{"formula": "tetragonal Nb8Co", "sg": "I4/mmm", "case": "(100) facet, 14.4-Å-thick slab", "xc": "PBEsol", "E_surf [J m-2]": 2.80}
{"formula": "tetragonal ScRuIn", "sg": "I4mm", "xc": "PBEsol", "heat of formation [eV per atom]": -0.44}